We ran SevenNet-l3i5 (machine-learned potential) on GeSc₂Se₂Te₂ (R-3m, No. 166) and found that its G_VRH is 6.96 GPa, its E_Hill is 17.83 GPa, its stiffness matrix element C11 is 44.45 GPa, its stiffness matrix element C12 is 18.93 GPa, its stiffness matrix element C13 is 3.99 GPa and its stiffness matrix element C33 is 11.43 GPa.
We ran MACE-MPA-0 (machine-learned potential) on AlCo₄W (F-43m, No. 216) and found that its G_VRH is 83.79 GPa, its E_Hill is 222.5 GPa, its stiffness matrix element C11 is 300.6 GPa, its stiffness matrix element C12 is 172.9 GPa, its stiffness matrix element C44 is 100.5 GPa and its Voigt-Reuss-Hill Poisson ratio ν_VRH is 0.328.
When Pt₃Zr₂Ca (P4/mmm, No. 123) is calculated with PET-OMat-S (machine-learned potential), the G_VRH is 33.05 GPa, the E_Hill is 89.94 GPa, the stiffness matrix element C11 is 145.8 GPa, the stiffness matrix element C12 is 94.84 GPa, the stiffness matrix element C13 is 78.07 GPa and the stiffness matrix element C33 is 176.5 GPa.
We ran Stillinger-Weber (force field) on ZnCd₆S₃Te₄ (R3m, No. 160) and found that its G_VRH is 24.92 GPa, its E_Hill is 63.93 GPa, its stiffness matrix element C11 is 81.42 GPa, its stiffness matrix element C12 is 31.51 GPa, its stiffness matrix element C13 is 30.95 GPa and its stiffness matrix element C33 is 92.17 GPa.
In experiments on Si (Fd-3m), the shear modulus is 66.2 GPa and the Young's modulus is 169 GPa (single crystal, bulk crystal). When hexagonal diamond Si (P6₃/mmc, No. 194) is calculated with Tersoff (force field), the G_VRH is 51.96 GPa, the E_Hill is 132.4 GPa, the stiffness matrix element C11 is 172.3 GPa, the stiffness matrix element C12 is 69.27 GPa, the stiffness matrix element C13 is 51.80 GPa and the stiffness matrix element C33 is 189.8 GPa.
We ran SevenNet-l3i5 (machine-learned potential) on RbBrF2 (R-3m) (remark: doubtful: it relaxed to a cell whose proportions differ from the given one's by over 8%) and found that its G_VRH is 2.43 GPa, its E_Hill is 6.88 GPa, its stiffness matrix element C11 is 22.06 GPa, its stiffness matrix element C12 is 12.24 GPa, its stiffness matrix element C13 is 10.93 GPa and its stiffness matrix element C33 is 14.10 GPa.
When ordered Ge₂.₅Si₂.₅C (Cm, No. 8) is calculated with PET-OMat-S (machine-learned potential), the G_VRH is 53.15 GPa, the E_Hill is 132.8 GPa, the Voigt-Reuss-Hill Poisson ratio ν_VRH is 0.249, the estimated Vickers hardness (empirical correlation) is 8.025 GPa, the polycrystalline longitudinal elastic wave velocity vl is 6.241 km/s and the aggregate shear-wave velocity VS is 3.606 km/s.
We ran PET-MAD-S 1.6 (machine-learned potential) on InAlBaPo₄ (P4₂22, No. 93) and found that its G_VRH is 12.01 GPa, its E_Hill is 30.39 GPa, its highest Gamma-point phonon wavenumber of the calculated cell is 324.1 cm-1, its relative energy vs. I222 ordering is 2.074 meV/atom, its Voigt-Reuss-Hill Poisson ratio ν_VRH is 0.265 and its polycrystalline longitudinal elastic wave velocity vl is 2.372 km/s.
We ran PET-OMAD-S (machine-learned potential) on V₅Ta₄ (I4/mmm, No. 139) and found that its G_VRH is 27.97 GPa, its E_Hill is 79.59 GPa, its stiffness matrix element C11 is 241.1 GPa, its stiffness matrix element C12 is 134.3 GPa, its stiffness matrix element C13 is 136.6 GPa and its stiffness matrix element C33 is 245.7 GPa.
When NaLiMnS2 (Cm) is calculated with PET-OMat-S (machine-learned potential), the G_VRH is 19.76 GPa, the E_Hill is 50.31 GPa, the Voigt-Reuss-Hill Poisson ratio ν_VRH is 0.273, the polycrystalline longitudinal elastic wave velocity vl is 4.983 km/s, the aggregate shear-wave velocity VS is 2.784 km/s and the elastic Debye temperature θD is 343.3 K.
When ordered Mg₀.₇₅Hg₀.₂₅Se (Pmm2, No. 25) (lattice parameters set to Cd₃HgSe₄ values) is calculated with GGA-PBEsol, the G_VRH is 15.88 GPa, the E_Hill is 41.74 GPa, the Voigt-Reuss-Hill Poisson ratio ν_VRH is 0.314, the polycrystalline longitudinal elastic wave velocity vl is 3.688 km/s and the aggregate shear-wave velocity VS is 1.921 km/s.
When AgLaCa (I4mm, No. 107) (lattice parameters set to CaLaZn values) is calculated with SevenNet-l3i5 (machine-learned potential), the G_VRH is 13.78 GPa, the E_Hill is 36.40 GPa, the stiffness matrix element C11 is 52.28 GPa, the stiffness matrix element C12 is 25.31 GPa, the stiffness matrix element C13 is 27.18 GPa and the stiffness matrix element C33 is 42.12 GPa.
We ran PET-OMat-S (machine-learned potential) on ZrIrCuAl (P-43m) and found that its G_VRH is 35.88 GPa, its E_Hill is 99.57 GPa, its highest Gamma-point phonon wavenumber of the calculated cell is 297.8 cm-1, its relative energy vs. F-43m ordering is 33.63 meV/atom, its Voigt-Reuss-Hill Poisson ratio ν_VRH is 0.388 and its polycrystalline longitudinal elastic wave velocity vl is 4.471 km/s.
We ran CHGNet 0.3.0 (machine-learned potential) on LiCuVF6 (P312) and found that its G_VRH is 19.40 GPa, its E_Hill is 53.61 GPa, its stiffness matrix element C11 is 93.05 GPa, its stiffness matrix element C12 is 68.51 GPa, its stiffness matrix element C13 is 63.44 GPa and its stiffness matrix element C33 is 103.2 GPa.
When WCoNi2Al4 (P4/mmm) is calculated with PET-OMat-S (machine-learned potential) (remark: doubtful: it relaxed to a cell whose proportions differ from the given one's by over 8%), the G_VRH is 56.78 GPa, the E_Hill is 152.7 GPa, the stiffness matrix element C11 is 233.7 GPa, the stiffness matrix element C12 is 107.8 GPa, the stiffness matrix element C13 is 149.4 GPa and the stiffness matrix element C33 is 190.1 GPa.
We ran PET-OMat-S (machine-learned potential) on Li3CdSc8Ni4 (I4/mmm) and found that its G_VRH is 31.75 GPa, its E_Hill is 79.97 GPa, its stiffness matrix element C11 is 116.3 GPa, its stiffness matrix element C12 is 48.07 GPa, its stiffness matrix element C13 is 34.17 GPa and its stiffness matrix element C33 is 62.91 GPa.
We ran SOGGA on ordered In₀.₂₅Ga₀.₇₅As₀.₇₅Sb₀.₂₅ (P3m1, No. 156) and found that its G_VRH is 31.19 GPa, its E_Hill is 80.02 GPa, its stiffness matrix element C11 is 104.4 GPa, its stiffness matrix element C12 is 45.03 GPa, its stiffness matrix element C13 is 31.06 GPa and its stiffness matrix element C33 is 130.6 GPa.
When MgZn3Se4 (P-43m) (on the lattice of MgZn3Po4) is calculated with PET-MAD-S 1.6+D3(BJ) (machine-learned potential), the G_VRH is 10.39 GPa, the E_Hill is 23.70 GPa, the stiffness matrix element C11 is 32.80 GPa, the stiffness matrix element C12 is 0.07 GPa, the stiffness matrix element C44 is 7.60 GPa and the Voigt-Reuss-Hill Poisson ratio ν_VRH is 0.140.
We ran MACE-MPA-0 (machine-learned potential) on IrFe₅ (P4/mmm, No. 123) and found that its G_VRH is 94.99 GPa, its E_Hill is 246.4 GPa, its stiffness matrix element C11 is 276.5 GPa, its stiffness matrix element C12 is 137.2 GPa, its stiffness matrix element C13 is 178.2 GPa and its stiffness matrix element C33 is 287.8 GPa.
When SnMg₃SrN₄ (Cm, No. 8) is calculated with PET-OMat-S (machine-learned potential), the G_VRH is 45.53 GPa, the E_Hill is 117.6 GPa, the Voigt-Reuss-Hill Poisson ratio ν_VRH is 0.292, the polycrystalline longitudinal elastic wave velocity vl is 6.030 km/s, the aggregate shear-wave velocity VS is 3.270 km/s and the elastic Debye temperature θD is 445.2 K.
We ran Stillinger-Weber (force field) on Cd5HgS5Se (Cm) and found that its G_VRH is 36.56 GPa, its E_Hill is 91.30 GPa, its Voigt-Reuss-Hill Poisson ratio ν_VRH is 0.249, its polycrystalline longitudinal elastic wave velocity vl is 4.470 km/s, its aggregate shear-wave velocity VS is 2.586 km/s and its elastic Debye temperature θD is 290.9 K.
We ran PET-OMat-S (machine-learned potential) on NiKSbBr₂Cl₄ (C2, No. 5) and found that its G_VRH is 5.90 GPa, its E_Hill is 15.71 GPa, its Voigt-Reuss-Hill Poisson ratio ν_VRH is 0.333, its polycrystalline longitudinal elastic wave velocity vl is 2.763 km/s, its aggregate shear-wave velocity VS is 1.383 km/s and its elastic Debye temperature θD is 146.7 K.
When UK₂O₄ (Cmmm, No. 65) is calculated with MACE-MPA-0 (machine-learned potential), the G_VRH is 19.27 GPa, the E_Hill is 49.17 GPa, the Voigt-Reuss-Hill Poisson ratio ν_VRH is 0.276, the polycrystalline longitudinal elastic wave velocity vl is 3.891 km/s, the aggregate shear-wave velocity VS is 2.165 km/s and the elastic Debye temperature θD is 256.4 K.
We ran MACE-MPA-0 (machine-learned potential) on Ga₃Co₇ (C2/m, No. 12) and found that its G_VRH is 66.16 GPa, its E_Hill is 177.9 GPa, its Voigt-Reuss-Hill Poisson ratio ν_VRH is 0.344, its polycrystalline longitudinal elastic wave velocity vl is 5.618 km/s, its aggregate shear-wave velocity VS is 2.736 km/s and its elastic Debye temperature θD is 403.4 K.
We ran MACE-MPA-0 (machine-learned potential) on SnBa₂Sb₂ (Immm, No. 71) and found that its G_VRH is 16.04 GPa, its E_Hill is 41.96 GPa, its Voigt-Reuss-Hill Poisson ratio ν_VRH is 0.308, its polycrystalline longitudinal elastic wave velocity vl is 3.144 km/s, its aggregate shear-wave velocity VS is 1.657 km/s and its elastic Debye temperature θD is 166.8 K.
We ran PET-MAD-S 1.6 (machine-learned potential) on Cd₁₂RbCs₂As₉ (Cmmm, No. 65) and found that its G_VRH is 15.69 GPa, its E_Hill is 40.00 GPa, its Voigt-Reuss-Hill Poisson ratio ν_VRH is 0.275, its polycrystalline longitudinal elastic wave velocity vl is 2.921 km/s, its aggregate shear-wave velocity VS is 1.627 km/s and its elastic Debye temperature θD is 178.2 K.
When ZrMg₂GeO₆ (R3, No. 146) is calculated with rigid-ion Morse (force field), the G_VRH is 105.6 GPa, the E_Hill is 271.1 GPa, the stiffness matrix element C11 is 351.4 GPa, the stiffness matrix element C12 is 130.5 GPa, the stiffness matrix element C13 is 144.4 GPa and the stiffness matrix element C33 is 344.2 GPa.
When Nb₂MgS₄ (Pnnm, No. 58) is calculated with PET-OMat-S (machine-learned potential), the G_VRH is 53.22 GPa, the E_Hill is 131.5 GPa, the Voigt-Reuss-Hill Poisson ratio ν_VRH is 0.236, the polycrystalline longitudinal elastic wave velocity vl is 5.930 km/s, the aggregate shear-wave velocity VS is 3.487 km/s and the elastic Debye temperature θD is 436.3 K.
We ran SevenNet-l3i5 (machine-learned potential) on GeRhF6 (R-3) and found that its G_VRH is 31.05 GPa, its E_Hill is 77.67 GPa, its stiffness matrix element C11 is 85.08 GPa, its stiffness matrix element C12 is 15.54 GPa, its stiffness matrix element C13 is 45.84 GPa and its stiffness matrix element C33 is 100.9 GPa.
When LiYbTe2 (Imma) is calculated with PET-OMat-S (machine-learned potential), the G_VRH is 24.12 GPa, the E_Hill is 59.89 GPa, the highest Gamma-point phonon wavenumber of the calculated cell is 226.5 cm-1, the relative energy vs. R-3m ordering is 46.25 meV/atom, the Voigt-Reuss-Hill Poisson ratio ν_VRH is 0.241 and the polycrystalline longitudinal elastic wave velocity vl is 3.301 km/s.
We ran MACE-MPA-0 (machine-learned potential) on CdHgAgSiS₄ (I-4, No. 82) (remark: doubtful: it relaxed to a cell whose proportions differ from the given one's by over 8%) and found that its G_VRH is 4.26 GPa, its E_Hill is 12.27 GPa, its stiffness matrix element C11 is 52.47 GPa, its stiffness matrix element C12 is 34.67 GPa, its stiffness matrix element C13 is 30.77 GPa and its stiffness matrix element C33 is 33.04 GPa.
When ordered In₀.₅Ga₀.₅P₀.₂₅Sb₀.₇₅ (P-4m2, No. 115) (lattice parameters set to In₂Al₂PSb₃ values) is calculated with GGA-PBEsol, the G_VRH is 27.23 GPa, the E_Hill is 68.98 GPa, the stiffness matrix element C11 is 89.87 GPa, the stiffness matrix element C12 is 21.20 GPa, the stiffness matrix element C13 is 36.60 GPa and the stiffness matrix element C33 is 75.13 GPa.